| formula | case | functional | remark | ⁶⁷Zn quadrupole coupling constant (C_Q) [MHz] |
|---|---|---|---|---|
| amorphous InGaZnO4 of low density (4.75 g/cm³) | Zn atom (bonded to 4 O; 3.41 Å from the defect) at an O vacancy (charge 0; the missing O was bonded to 2 In and 1 Ga; nearest metals Ga at 1.9 Å, In at 1.9 Å, In at 2.4 Å, Zn at 3.3 Å and Zn at 3.4 Å) | LAK on r2SCAN geometries | such values missed their lab check; a learned potential made the glass; the structure isn't a minimum in HSE06 | 20.4 |